DFT results

Compound; Case; Method; Remark; Phosphorus–selenium distance for the 4 closest selenium neighbors [Å]
SeZn; phosphorus at the zinc position, q = +1; hybrid DFT (HSE06); from a small supercell, whose images affect the defect strongly; 2.51